Formula & Space group & Case & Method & Remark & Result \\
\hline
SmNiO3 & R-3 & - & hybrid DFT (HSE06) & 4f levels left out & computed band-gap energy 1.49 eV \\
Ti$_3$VC$_3$N & Pm$\bar{3}$m, no. 221 & - & DFT (r2SCAN) & - & D$_{calc}$ 5.28 g/cm³; signed distance to the hull of all other phases (positive above) 25 meV/atom; cohesive energy of the solid 6.92 eV atom⁻¹; N(E$_F$) 0.35 per eV per atom \\
Cu$_3$MoAsSe$_3$ & Cmc2$_1$, no. 36 & - & hybrid DFT (HSE06) & - & computed lowest direct bandgap 1.58 eV; computed band gap in the presence of spin-orbit coupling 1.25 eV \\
PtAg3 & Pm-3m & (100) surface & DFT (r2SCAN) & - & γ$_{surf}$ 1.28 J m-2 \\
Hf$_3$AsN$_3$ & P$\bar{3}$1m, no. 162 & - & hybrid DFT (HSE06) & - & total magnetic moment per atom 0.00 μ_B/atom \\
Li2MgZr2N4 & R-3m & neutral N vacancy, N-rich & DFT (r2SCAN) & - & defect formation enthalpy ΔH$_f$ 4.01 eV \\
ordered CsGe$_{0.5}$Si$_{0.5}$ & C2/c, no. 15 & - & r2SCAN+rVV10 & - & E$_f$ -0.25 eV atom⁻¹ \\
YIrO$_4$ & P2$_1$/c, no. 14 & - & r2SCAN+rVV10 & - & total magnetic moment per atom 0.00 μ_B/atom \\